[r2SCAN+rVV10] N2H4 adsorbed on bare Cu(111), coverage 1.14 per nm², intact: closest bonding distance of adsorbate N to surface Cu = 2.15 Å, largest change in nitrogen-nitrogen bond length on adsorption = 0.015 Å, largest change in nitrogen-hydrogen bond length on adsorption = 0.008 Å